First-principles data

At the r²SCAN level, the (10-10) surface of MgTi2Ir3 (P-3m1) shows a surface energy per unit area of 2.05 J/m².